Computed values

According to HSE06, calcite-type gallium borate has a κ<sub>lat</sub> (a axis, 300 K, HSE06 BTE) of 15.54 W m-1 K-1, a BTE-calculated LTC along the b axis at 300 K using HSE06 of 15.54 W m-1 K-1, a phonon thermal conductivity along c at 300 K from Boltzmann transport calculations with the HSE06 hybrid functional of 15.87 W m-1 K-1, a Λ<sub>50</sub> at 300 K (phonon BTE, HSE06) of 35.4 nm, an average isotopically pure lattice thermal conductivity at 300 K (BTE, HSE06) of 15.94 W m-1 K-1 and a four-phonon scattering fraction for heat-carrying phonons at 300 K (BTE, HSE06) of 2.9 %.
According to HSE06, potassium trisulfide [Cmc2<sub>1</sub>, No. 36] has a κ<sub>lat</sub> (a axis, 300 K, HSE06 BTE) of 0.70 W m-1 K-1, a BTE-calculated LTC along the b axis at 300 K using HSE06 of 0.73 W m-1 K-1, a phonon thermal conductivity along c at 300 K from Boltzmann transport calculations with the HSE06 hybrid functional of 0.59 W m-1 K-1, a Λ<sub>50</sub> at 300 K (phonon BTE, HSE06) of 5.8 nm, an average isotopically pure lattice thermal conductivity at 300 K (BTE, HSE06) of 0.68 W m-1 K-1 and a four-phonon scattering fraction for heat-carrying phonons at 300 K (BTE, HSE06) of 17.4 %.
According to HSE06, chalcopyrite BeGeAs<sub>2</sub> has a κ<sub>lat</sub> (a axis, 300 K, HSE06 BTE) of 50.98 W m-1 K-1, a BTE-calculated LTC along the b axis at 300 K using HSE06 of 50.98 W m-1 K-1, a phonon thermal conductivity along c at 300 K from Boltzmann transport calculations with the HSE06 hybrid functional of 49.99 W m-1 K-1, a Λ<sub>50</sub> at 300 K (phonon BTE, HSE06) of 513.6 nm, an average isotopically pure lattice thermal conductivity at 300 K (BTE, HSE06) of 53.54 W m-1 K-1 and a four-phonon scattering fraction for heat-carrying phonons at 300 K (BTE, HSE06) of 5.8 %.
At the HSE06 level, Y2O2(O2) [C2/m] shows a κ<sub>lat</sub> (a axis, 300 K, HSE06 BTE) of 17.57 W m-1 K-1, a BTE-calculated LTC along the b axis at 300 K using HSE06 of 17.81 W m-1 K-1, a phonon thermal conductivity along c at 300 K from Boltzmann transport calculations with the HSE06 hybrid functional of 15.28 W m-1 K-1, a Λ<sub>50</sub> at 300 K (phonon BTE, HSE06) of 43.3 nm, an average isotopically pure lattice thermal conductivity at 300 K (BTE, HSE06) of 16.95 W m-1 K-1 and a four-phonon scattering fraction for heat-carrying phonons at 300 K (BTE, HSE06) of 3.3 %.
At the HSE06 level, Sr<sub>3</sub>GaN<sub>3</sub> [P6<sub>3</sub>/m, No. 176] shows a κ<sub>lat</sub> (a axis, 300 K, HSE06 BTE) of 4.10 W m-1 K-1, a BTE-calculated LTC along the b axis at 300 K using HSE06 of 4.10 W m-1 K-1, a phonon thermal conductivity along c at 300 K from Boltzmann transport calculations with the HSE06 hybrid functional of 6.33 W m-1 K-1, a Λ<sub>50</sub> at 300 K (phonon BTE, HSE06) of 43.4 nm, an average isotopically pure lattice thermal conductivity at 300 K (BTE, HSE06) of 4.86 W m-1 K-1 and a four-phonon scattering fraction for heat-carrying phonons at 300 K (BTE, HSE06) of 5.5 %.
According to HSE06, ordered KTe<sub>0.5</sub>S<sub>1.5</sub> [P2<sub>1</sub>/c, No. 14] has a κ<sub>lat</sub> (a axis, 300 K, HSE06 BTE) of 0.65 W m-1 K-1, a BTE-calculated LTC along the b axis at 300 K using HSE06 of 0.36 W m-1 K-1, a phonon thermal conductivity along c at 300 K from Boltzmann transport calculations with the HSE06 hybrid functional of 0.66 W m-1 K-1, a Λ<sub>50</sub> at 300 K (phonon BTE, HSE06) of 11.5 nm, an average isotopically pure lattice thermal conductivity at 300 K (BTE, HSE06) of 0.55 W m-1 K-1 and a four-phonon scattering fraction for heat-carrying phonons at 300 K (BTE, HSE06) of 16.7 %.
At the HSE06 level, trirutile magnesium antimonate shows a κ<sub>lat</sub> (a axis, 300 K, HSE06 BTE) of 26.98 W m-1 K-1, a BTE-calculated LTC along the b axis at 300 K using HSE06 of 26.98 W m-1 K-1, a phonon thermal conductivity along c at 300 K from Boltzmann transport calculations with the HSE06 hybrid functional of 32.16 W m-1 K-1, a Λ<sub>50</sub> at 300 K (phonon BTE, HSE06) of 105.1 nm, an average isotopically pure lattice thermal conductivity at 300 K (BTE, HSE06) of 29.18 W m-1 K-1 and a four-phonon scattering fraction for heat-carrying phonons at 300 K (BTE, HSE06) of 2.0 %.
At the HSE06 level, calcite-type vanadium borate (remark: without scattering by spins) shows a κ<sub>lat</sub> (a axis, 300 K, HSE06 BTE) of 34.56 W m-1 K-1, a BTE-calculated LTC along the b axis at 300 K using HSE06 of 34.56 W m-1 K-1, a phonon thermal conductivity along c at 300 K from Boltzmann transport calculations with the HSE06 hybrid functional of 32.17 W m-1 K-1, an average isotopically pure lattice thermal conductivity at 300 K (BTE, HSE06) of 34.08 W m-1 K-1 and a lattice contribution to the thermal conductivity at 300 K, maximum over all directions (Boltzmann transport, HSE06) of 34.56 W m-1 K-1.
At the HSE06 level, Ca2Sc2Pb2O [I4/mmm] (remark: without scattering by electrons; metallic, and in good metals electrons carry most of the heat; the lattice part leaves out scattering by electrons, so may be too high) shows a κ<sub>lat</sub> (a axis, 300 K, HSE06 BTE) of 5.02 W m-1 K-1, a BTE-calculated LTC along the b axis at 300 K using HSE06 of 5.02 W m-1 K-1, a phonon thermal conductivity along c at 300 K from Boltzmann transport calculations with the HSE06 hybrid functional of 1.88 W m-1 K-1, an average isotopically pure lattice thermal conductivity at 300 K (BTE, HSE06) of 3.99 W m-1 K-1 and a HSE06 lattice thermal conductivity along the most conductive direction at 300 K of 5.02 W m-1 K-1.
According to HSE06, CuGaSnS<sub>4</sub> [I-4, No. 82] has a κ<sub>lat</sub> (a axis, 300 K, HSE06 BTE) of 8.50 W m-1 K-1, a BTE-calculated LTC along the b axis at 300 K using HSE06 of 8.50 W m-1 K-1, a phonon thermal conductivity along c at 300 K from Boltzmann transport calculations with the HSE06 hybrid functional of 11.83 W m-1 K-1, a Λ<sub>50</sub> at 300 K (phonon BTE, HSE06) of 146.1 nm, an average isotopically pure lattice thermal conductivity at 300 K (BTE, HSE06) of 9.83 W m-1 K-1 and a four-phonon scattering fraction for heat-carrying phonons at 300 K (BTE, HSE06) of 21.0 %.
According to HSE06, LiMnVO4 [Cmcm] (remark: without scattering by spins) has a κ<sub>lat</sub> (a axis, 300 K, HSE06 BTE) of 4.89 W m-1 K-1, a BTE-calculated LTC along the b axis at 300 K using HSE06 of 4.50 W m-1 K-1, a phonon thermal conductivity along c at 300 K from Boltzmann transport calculations with the HSE06 hybrid functional of 5.61 W m-1 K-1, an average isotopically pure lattice thermal conductivity at 300 K (BTE, HSE06) of 5.01 W m-1 K-1 and a lattice contribution to the thermal conductivity at 300 K, maximum over all directions (Boltzmann transport, HSE06) of 5.61 W m-1 K-1.
At the HSE06 level, CuInF<sub>6</sub> [R-3, No. 148] (remark: without scattering by spins) shows a κ<sub>lat</sub> (a axis, 300 K, HSE06 BTE) of 4.98 W m-1 K-1, a BTE-calculated LTC along the b axis at 300 K using HSE06 of 4.98 W m-1 K-1, a phonon thermal conductivity along c at 300 K from Boltzmann transport calculations with the HSE06 hybrid functional of 7.19 W m-1 K-1, an average isotopically pure lattice thermal conductivity at 300 K (BTE, HSE06) of 5.72 W m-1 K-1 and a lattice contribution to the thermal conductivity at 300 K, maximum over all directions (Boltzmann transport, HSE06) of 7.19 W m-1 K-1.